First-principles data

Task: estimate the r²SCAN result for a germanium-on-iron substitution in B2 CoFe [Pm-3m] (1/16 substitution).
Answer: density of states within about 0.4 eV of the Fermi level 0.400 states/eV per atom, spin polarisation near the Fermi level -34.97 %, net spin moment of the cell 73.63 μB and largest spin moment on one atom 3.114 μB

Q: What does rVV10 give for Br substituting for Se (site 2 of 2) in NbSe2 [P63/mmc] (1 in 32) (remark: doubtful: the cells may differ in a second way, such as a distortion that only some of them made, so their differences needn't come from the stated change)?
A: The density of states within about 0.4 eV of the Fermi level is 0.600 states/eV per atom.

Task: estimate the HSE06 result for the neutral hafnium vacancy (next to 6 Hf, 1 Mn and 7 Zn) in Hf<sub>6</sub>MnZn<sub>5</sub> [Immm] (24 atoms/cell).
Answer: density of states within about 0.4 eV of the Fermi level 0.466 states/eV per atom

Q: What does r²SCAN+SOC give for RuPtO4 [P21/c]?
A: The density of states within about 0.4 eV of the Fermi level is 0.440 states/eV per atom.

Q: What does vdW-DF-cx give for a barium-on-calcium substitution in CaMgNi<sub>2</sub>In<sub>4</sub> [Amm2] (1/4 substitution)?
A: The density of states within about 0.4 eV of the Fermi level is 0.431 states/eV per atom.

Q: What does HSE06 give for Y substituting for Sc in ScPdNi4 [F-43m] (1 in 4)?
A: The density of states within about 0.4 eV of the Fermi level is 0.682 states/eV per atom.

Task: estimate the BEEF-vdW result for neutral nitrogen on the carbon site in Ti<sub>3</sub>HfCN<sub>3</sub> [Pm-3m] (32 atoms/cell).
Answer: density of states within about 0.4 eV of the Fermi level 0.404 states/eV per atom

Task: estimate the HSE06 result for Mg<sub>2</sub>Y [I4<sub>1</sub>/amd].
Answer: density of states within about 0.4 eV of the Fermi level 0.721 states/eV per atom

Q: What does MVS give for C substituting for B in CaYB2O6 [R-3] (1 in 8)?
A: The density of states within about 0.4 eV of the Fermi level is 0.460 states/eV per atom.

Q: What does PBEsol give for PdAu3Cu4Sn4 [I4mm] (remark: doubtful)?
A: The density of states within about 0.4 eV of the Fermi level is 0.330 states/eV per atom.

Q: What does r²SCAN+D3(BJ)-ATM give for SrYO [C2/m]?
A: The density of states within about 0.4 eV of the Fermi level is 0.669 states/eV per atom.

Q: What does PBEsol give for the neutral aluminum vacancy in TiCoAl [I4mm] (27 atoms/cell)?
A: The density of states within about 0.4 eV of the Fermi level is 0.941 states/eV per atom.

Q: What does HSE06 give for a nickel-on-palladium substitution in PdCuAl<sub>2</sub> [Fm-3m] (1/8 substitution)?
A: The density of states within about 0.4 eV of the Fermi level is 0.170 states/eV per atom.

Task: estimate the HSE06 result for a tellurium-on-nickel substitution (site 2 of 2) in T′-La<sub>4</sub>Ni<sub>3</sub>O<sub>8</sub> (1/6 substitution).
Answer: density of states within about 0.4 eV of the Fermi level 0.053 states/eV per atom, spin polarisation near the Fermi level 65.20 %, net spin moment of the cell 4 μB and largest spin moment on one atom 0.888 μB

Task: estimate the HSE06 result for a neutral Pd-on-Sr antisite in SrPd3P [C2/m] (30-atom cell).
Answer: density of states within about 0.4 eV of the Fermi level 0.369 states/eV per atom

Q: What does v2-sregTM give for a neutral N interstitial in CaCr2B6 [Immm] (27-atom cell)?
A: The density of states within about 0.4 eV of the Fermi level is 0.428 states/eV per atom.

Q: What does TM give for W substituting for Ta in Ta2Pd3 [I4/mmm] (1 in 10)?
A: The density of states within about 0.4 eV of the Fermi level is 0.691 states/eV per atom.

Q: What does HSE06 give for a neutral Rh-on-Ge antisite (site 1 of 3) in MgLa2Rh3Ge4 [P-4m2] (30-atom cell)?
A: The density of states within about 0.4 eV of the Fermi level is 0.490 states/eV per atom.

Task: estimate the HSE12s result for a tin-on-magnesium substitution (site 2 of 3) in Mg<sub>5</sub>Sb [Cmmm] (1/30 substitution).
Answer: density of states within about 0.4 eV of the Fermi level 0.366 states/eV per atom

Q: What does r²SCAN+SOC give for neutral zirconium on the zinc site in Zr<sub>2</sub>MnZn [P4/mmm] (32 atoms/cell)?
A: The density of states within about 0.4 eV of the Fermi level is 0.863 states/eV per atom.

Task: estimate the SG4 result for a lead-on-ruthenium substitution (site 2 of 2) in Ru<sub>2</sub>Si [Pnma] (1/16 substitution).
Answer: density of states within about 0.4 eV of the Fermi level 0.751 states/eV per atom

Q: What does r²SCAN give for Sc<sub>2</sub>SbS [R-3m]?
A: The density of states within about 0.4 eV of the Fermi level is 0.441 states/eV per atom.

Q: What does HSE06 give for neutral nickel on the aluminum site (site 3 of 3) in Ni<sub>4</sub>AuAl<sub>3</sub> [P4/mmm] (32 atoms/cell) (remark: doubtful: the average over energy may be far from the value at the Fermi level itself, and can even change the other way)?
A: The density of states within about 0.4 eV of the Fermi level is 0.375 states/eV per atom.

Task: estimate the PBEsol result for ZrVGe [I4/mmm].
Answer: density of states within about 0.4 eV of the Fermi level 0.614 states/eV per atom

Q: What does PBEsol give for a tantalum-on-zirconium substitution (site 1 of 2) in ScHfZr<sub>6</sub> [P-6m2] (1/18 substitution)?
A: The density of states within about 0.4 eV of the Fermi level is 0.990 states/eV per atom.

Q: What does HSE06 give for the neutral zirconium vacancy (site 1 of 2) in HfZr<sub>3</sub>N<sub>4</sub> [P-6m2] (32 atoms/cell)?
A: The density of states within about 0.4 eV of the Fermi level is 0.213 states/eV per atom.

Task: estimate the HSE06 result for the neutral strontium vacancy in Sr<sub>2</sub>Cu<sub>4</sub>SnGe<sub>3</sub> [P-4m2] (30 atoms/cell).
Answer: density of states within about 0.4 eV of the Fermi level 0.375 states/eV per atom

Task: estimate the r²SCAN result for the neutral carbon vacancy (site 3 of 4) in ZrTi<sub>5</sub>C<sub>6</sub> [P4/mmm] (48 atoms/cell).
Answer: density of states within about 0.4 eV of the Fermi level 0.167 states/eV per atom

Q: What does AM05 give for a neutral interstitial nitrogen atom in PdCuIn<sub>4</sub> [I422] (24 atoms/cell) (remark: doubtful)?
A: The density of states within about 0.4 eV of the Fermi level is 0.347 states/eV per atom.

Q: What does PBEsol give for Ba2Ag2Al2Ga3Sn [C2]?
A: The density of states within about 0.4 eV of the Fermi level is 0.396 states/eV per atom and the energy of mixing from BaAgAlGa2 and BaAgAlSn2 in the Imm2 structure is -10.36 meV/atom.

Q: What does r²SCAN+SOC give for a silver-on-gallium substitution in V<sub>2</sub>GaC [P6<sub>3</sub>/mmc] (1/8 substitution)?
A: The density of states within about 0.4 eV of the Fermi level is 0.571 states/eV per atom.

Q: What does HSE06 give for the neutral oxygen vacancy (site 1 of 2) in Ca<sub>3</sub>TaO<sub>6</sub> [R-3] (40 atoms/cell)?
A: The density of states within about 0.4 eV of the Fermi level is 0.559 states/eV per atom.